MgS [Pmmn, no. 59]
functional: PBEsol
lowest optical phonon at the zone centre (negative if imaginary): 53.69 cm⁻¹
mean lattice thermal conductivity at 300 K: 8.772 W/(m K)
mean lattice thermal conductivity at 300 K with a single isotope of each element: 8.954 W/(m K)

ZnAsSe2S [P-1, no. 2]
functional: rVV10
lowest optical phonon at the zone centre (negative if imaginary): 25.45 cm⁻¹

Hg5S2Te3 [R3m, no. 160]
functional: Stillinger-Weber (force field)
lowest optical phonon at the zone centre (negative if imaginary): 23.23 cm⁻¹

MgSnO3 [P21/m, no. 11], -0.8% strain applied along the [010] axis
functional: PBEsol
lowest optical phonon at the zone centre (negative if imaginary): 89.88 cm⁻¹

Ti6PdIn [Pm-3]
functional: PET-MAD-S 1.6 (machine-learned potential)
lowest optical phonon at the zone centre (negative if imaginary): 122.5 cm⁻¹

K2HgSiSe4 [I-42m, no. 121]
functional: HISS
lowest optical phonon at the zone centre (negative if imaginary): 38.23 cm⁻¹

Li2AgAsS4 [I-42m, no. 121]
functional: PET-MAD-S 1.6 (machine-learned potential)
lowest optical phonon at the zone centre (negative if imaginary): 58.79 cm⁻¹

MgAg2GeSe4 [I-42m, no. 121], cell parameters taken from MgAg2SnSe4
functional: MACE-MPA-0 (machine-learned potential)
lowest optical phonon at the zone centre (negative if imaginary): 39.78 cm⁻¹